## InRhTiMg (F-43m, No. 216)
LDA results
electron effective mass: 1.22 m_0

## SrAu2SiS3Se (P1)
HSE06 results
electron effective mass: 0.31 m_0

## HfCdN2 (R-3m, No. 166)
HSE06 results
electron effective mass: 0.23 m_0

## SnGa3AlAs2Se (Cm, No. 8)
PBEsol results
electron effective mass: 0.04 m_0

## Ca4Ba3O7 (Immm, No. 71)
r²SCAN results
electron effective mass: 0.72 m_0

## ordered Al0.5In1.5SSe2 (Cm, No. 8)
LMBJ results
electron effective mass: 0.36 m_0

## Hg2CuBS4 (I-4, No. 82)
HSE06 results
electron effective mass: 0.17 m_0

## K2TeBr3Cl3 (Cm, No. 8)
PBEsol+D3(BJ) results
remark: doubtful
electron effective mass: 0.62 m_0